First-principles data

[DFT (r2SCAN)] cubic Na3ZnYSe4 [No. 215]: formation energy from the elements = -1.17 eV per atom